DFT results

DFT-PBEsol run on Ti4MoAl3 (space group Cm) (remark: doubtful: the average over energy may be far from the value at the Fermi level itself, and can even change the other way) finished: electronic density of states near the Fermi level (within about 0.2 eV) = 0.783 states/eV per atom
PET-OMat-S+D3(BJ) (machine-learned potential) run on cadmium mercury zinc sulfide (CdHgZn2S4) (space group No. 8), -3.6% biaxial strain in the (010) plane finished: E(ε) − E(0) = 16.85 meV/atom, mean in-plane stress σ∥ (positive = tensile) = -3.042 GPa